{"formula": "Ca3La2Ge3", "sg": "Cmcm", "xc": "r²SCAN", "density [g/cm³]": 4.39, "energy above competing phases [meV/atom]": 28, "cohesive energy [eV/atom]": 4.02, "states at Fermi level [per eV per atom]": 0.08}
{"formula": "Sr2CrOsO6", "sg": "Pmma", "xc": "r2SCAN+U", "energy of formation [eV/atom]": -2.45}
{"formula": "La2Au2Sn", "sg": "P4/mbm", "xc": "r²SCAN", "energy of formation [eV/atom]": -0.93}
{"formula": "YCoC2", "sg": "Cc", "xc": "PBE", "energy of formation [eV/atom]": -0.36}